Simulation summary

Task: estimate the r2SCAN meta-GGA result for ZrCoZn in Cmcm, no. 63.
Answer: volume per atom 15.2 Å³/atom

Task: estimate the MACE-MPA-0 (machine-learned potential) result for CsAlSeS in Ama2, no. 40 (+1% uniaxial strain along [001]).
Answer: volume per atom 37.2 Å³/atom